{"compound": "U2MoWN8", "space_group": "I4/mmm", "method": "DFT-PBEsol", "density of states within about 0.4 eV of the Fermi energy [states/eV per atom]": 0.521, "maximum zone-centre phonon frequency ω_max of the modelled cell [cm⁻¹]": 718.6}
{"compound": "Mg3Y3PtSi2", "space_group": "P-62m", "method": "DFT-r2SCAN", "density of states within about 0.4 eV of the Fermi energy [states/eV per atom]": 0.349}
{"compound": "Ba8CuGa2", "space_group": "C2/m", "method": "DFT-PBEsol", "density of states within about 0.4 eV of the Fermi energy [states/eV per atom]": 1.007}
{"compound": "LaAl4", "space_group": "I4/mmm", "method": "DFT-r2SCAN", "density of states within about 0.4 eV of the Fermi energy [states/eV per atom]": 0.463}
{"compound": "B2 VRu", "method": "LDA (VWN)", "density of states within about 0.4 eV of the Fermi energy [states/eV per atom]": 1.655}
{"compound": "Mn6B2Si", "space_group": "Immm", "system": "neutral Si vacancy (12-fold site), 36-atom cell", "method": "DFT-HSE06", "density of states within about 0.4 eV of the Fermi energy [states/eV per atom]": 0.282, "near-E_F spin polarization [%]": -20.37, "net spin magnetisation per cell [μ_B]": 56.78, "maximum site-projected spin moment [μ_B]": 3.090}
{"compound": "Fe4CoNi3", "space_group": "I4/mmm", "system": "silver incorporated on the nickel sublattice (next to 2 Co, 8 Fe and 2 Ni), on 1 of 12 sublattice sites", "method": "GAM", "density of states within about 0.4 eV of the Fermi energy [states/eV per atom]": 0.831, "near-E_F spin polarization [%]": -67.81, "net spin magnetisation per cell [μ_B]": 58.48, "maximum site-projected spin moment [μ_B]": 2.824}
{"compound": "Y6GaBi2", "space_group": "P-62m", "system": "neutral yttrium vacancy (11-fold site), 27-site supercell", "method": "DFT-r2SCAN", "density of states within about 0.4 eV of the Fermi energy [states/eV per atom]": 1.185}